DFT results

At the r²SCAN+rVV10 with HSE06 band edges level, N on Se's site in CdZnSe2 in P3m1 (site 1b at 1/3 2/3 0.85) (remark: further charges may be stable) shows a number of unpaired electrons per defect of charge 0 of 1 and a number of unpaired electrons per defect of charge -1 of 0.00.
At the r²SCAN with HSE06 band edges level, a vacant Zn site (VZn) in MoZnBa2O6 in Fm-3m shows a number of unpaired electrons per defect of charge +4 of 0.00, a number of unpaired electrons per defect of charge +3 of 1, a number of unpaired electrons per defect of charge +2 of 0.00 and a number of unpaired electrons per defect of charge -2 of 0.00.